antipolar orthorhombic (Pbca) ZrO2 with Y on 3.12% of the cation sites and F on 1.56% of the anion sites, stress-free, one quasi-random Zr31YO63F cell by DFT-PBEsol (remark: not checked against measurements) → shortest axis of the pseudocubic unit cell 5.031 angstrom, middle pseudocubic lattice parameter 5.084 angstrom, maximum pseudocubic lattice parameter 5.255 angstrom
hydroxylated anatase TiO₂(001), with 4.7 terminal OH per nm², etch step HBr(g) → Br (on 1 Ti) + H (on 1 O) (HBr splitting its H-Br bond, starting over Ti and O), cell area 1.28 nm² by r2SCAN+rVV10 → Bader charge on the reacting Ti atom in the transition state 2.33 e, Bader charge on the reacting O atom in the transition state -1.15 e, Bader charge on the reacting Br atom in the transition state -0.49 e, Bader charge on the reacting H atom in the transition state 0.43 e
hydroxylated monoclinic HfO2(-111), with 2.3 terminal OH and 2.3 bridging OH per nm², surface Hf atom (bonded to 6 O, and to C of the adsorbate; 1.9 Å below the adsorbate-free surface's top heavy atom) beside intact adsorbed CO, coverage 0.76 per nm² by HSE06 ΔSCF on r2SCAN+rVV10 geometries (remark: its lab check passed, but had no case like this; its calibration, in a metal, may not carry over; less sure for a transition metal in a compound) → binding energy Eb of the hafnium 4f7/2 level with respect to the vacuum level of the surface without adsorbates (calibrated to one measured line) 21.16 eV
α-cristobalite SiO2(101) with 4.9 single silanols per nm², Mo atom (in Cl2H2MoO2; bonded to 2 O and 2 Cl, and to O of the surface) of the adsorbed product of the step O-MoCl3(OH)* + H2O → O-MoCl2(OH)2* + HCl (earlier: MoCl5 binds at O-H and loses Cl as HCl, then H2O replaces the grafted group's Cl with OH, releasing HCl), coverage 0.61 per nm² by r2SCAN on r2SCAN+rVV10 geometries (remark: the product may have lower forms) → ground-state Bader charge of Mo 2.41 e, atoms-in-molecules (AIM) charge on Mo with the core vacancy present and its charge counted 2.15 e, ground-state local spin moment of Mo 0.84 μB, on-site spin magnetic moment μs of Mo (XPS final state, with core hole) 0.78 μB, adsorbate's uptake of Bader electrons in response to core ionisation (overstates the charge transfer) 0.39
elementary step CH₃C(CH₂)CHC(CH₂)(CH₃)O* + * → CH₃C(CH)CH₂* + CH₃C(CH₂)O* on Ru(101̄5) by rev-vdW-DF2 (remark: this method missed its lab check) → transition-state energy relative to the adsorbed reactant 0.71 eV
gaseous GeOCl, name: chlorooxogermanium by ωB97X-D3(BJ) → energy of zero-point vibrations 0.086 eV
wurtzite Zn₀.₆₇Mg₀.₃₃O(0001) thin-film capacitor with its top and bottom Pt(111) electrodes shorted together, thickness 8 cation planes, cation-ordered alloy (zigzag chains of the less abundant cation), fcc-Pt strained in plane to the ferroelectric, atomically sharp interfaces, monodomain by LDA on r2SCAN+rVV10 geometries (remark: the same calculation in HSE06 missed its lab check; a band edge may be pinned at the Fermi level) → electron Schottky barrier height with polarization pointing away from the interface 0.14 eV, electron SBH at the interface on the head side of the polarization vector 0.68 eV, hole barrier Φh at the interface with negative bound polarization charge 1.51 eV, Φp (P pointing toward the interface) 0.97 eV
alpha-aluminum oxide (space group R3̄c), iridium interstitial, M_tot = 0 μ_B at q = -1, M_tot = 1 μ_B at q = -2 by hybrid DFT (HSE06) (remark: the same atoms are lower as another defect) → ΔQ (-1/-2) 9.03 amu^½ Å, largest atomic displacement between the -1 and -2 charge states 1.22 angstrom
GaP (space group F-43m), in tension along [100], other stresses relaxed by DFT (r2SCAN) → ε_trans along [010] at ε_axial = +1% -0.3 %, ε_trans along [010] at ε_axial = +2.5% -0.7 %, ε_trans along [010] at ε_axial = +5% -1.3 %, ε_trans along [010] at ε_axial = +7.5% -1.9 %, ε_trans along [010] at ε_axial = +10% -2.4 %, ε_trans along [010] at ε_axial = +12.5% -2.8 %
hydroxylated rutile SnO2(110), with 4.7 terminal OH and 4.7 bridging OH per nm², after replacing 7.0 OH per nm² by Cl, reaction OH(surface) + 1/2 Cl2(g) → Cl(surface) + 1/2 O2(g) + 1/2 H2(g), cell area 1.29 nm² by RPBE//r2SCAN+rVV10 (remark: not checked against measurements; sensitive to the slab's thickness) → coverage-averaged reaction energy, 0 → this coverage 1.42 eV
an isolated pair of neutral Cl and Tl atoms, lowest electronic state found, relative to the separate atoms by scalar-relativistic ωB97M-V (remark: not checked against measurements; lacks spin-orbit coupling, which matters here) → pair interaction energy at an interatomic distance of 1.6 Å 10.42 eV, pair interaction energy at an interatomic distance of 1.8 Å 1.789 eV, pair interaction energy at an interatomic distance of 2 Å -2.159 eV, pair interaction energy at an interatomic distance of 2.2 Å -3.821 eV
indium phosphide (space group F4̄3m), slip by 1/6[112̄] on the (111) plane, glide set, on the plane adjacent to a pre-existing intrinsic stacking fault, as in twinning by PBEsol on r2SCAN geometries (remark: not checked against measurements) → γus (normal relaxation only, referenced to perfect crystal) 1113 mJ/m², γ at the end point of the slip curve, zero at the perfect crystal, atoms relaxed only perpendicular to the slip plane 20.9 mJ/m²